DFT results

Task: estimate the r²SCAN result for the (010) surface plane of SrCuMnTe3 (space group P21/m, no. 11) (6.2 Å slab).
Answer: E_surf 0.43 J/m2

Task: estimate the HISS result for the (100) surface plane of ScPd6Ga2 (space group C2/m, no. 12) (7.6 Å slab) (remark: doubtful: it includes the strain energy of another functional's geometry).
Answer: E_surf 1.51 J/m2

Task: estimate the r2SCAN+rVV10 result for the (100) surface plane of HfMoO4 (space group Cmmm, no. 65) (10.0 Å slab) (remark: doubtful: it includes the strain energy of another functional's geometry).
Answer: E_surf 1.50 J/m2

Q: What does PBEsol give for the (110) surface plane of VNiGe (space group P21/m, no. 11) (11.3 Å slab)?
A: The E_surf is 2.32 J/m2.

Q: What does WC give for the (11-20) surface plane of MgHg3SeTe3 (space group R3m, no. 160) (4.5 Å slab) (remark: doubtful: it includes the strain energy of another functional's geometry)?
A: The E_surf is 0.23 J/m2.

Q: What does r2SCAN+D4 give for the (001) surface plane of alpha-UB2C (4.1 Å slab)?
A: The E_surf is 3.34 J/m2.

Task: estimate the HSE06 result for the (110) surface of ScHfCu (space group I4mm) (11.1 Å film) (remark: doubtful: it includes the strain energy of another functional's geometry).
Answer: E_surf 1.41 J/m2

Task: estimate the PET-OMat-S (machine-learned potential) result for the (101) surface plane of Sn4SbAs2 (space group I-42m, no. 121) (15.7 Å slab).
Answer: E_surf 0.36 J/m2